Q: What does PBEsol on HSE06 geometries give for the hydrogen-vacancy pair (H_i–V_Ge) in Ge (expt. lattice, Q = -2, spin state S = 1/2, point symmetry ≈ Cs) (remark: probably depends on the cell's size; sensitive to the k-mesh)?
A: The total spin population on the Ge atoms is 0.98 electrons and the total spin population on the H atoms is 0.02 electrons.

Q: What does DD-PBE0 on HSE06 geometries give for the silicon-nitrogen pair (SiGe–NO) in argutite (GeO2) (net charge 0, spin state S = 1/2, defect symmetry ~C2v)?
A: The total spin population on the Ge atoms is -0.01 electrons, the total spin population on the N atoms is 0.89 electrons, the total spin population on the O atoms is 0.13 electrons and the total spin population on the Si atoms is -0.01 electrons.

Task: estimate the PBEsol on HSE06 geometries result for a germanium atom occupying a phosphorus lattice site (GeP) in InP (charge state 0, total spin 1/2, approximate point group C1) (remark: sensitive to the k-mesh).
Answer: total spin population on the Ge atoms 0.20 electrons, total spin population on the In atoms 0.16 electrons and total spin population on the P atoms 0.65 electrons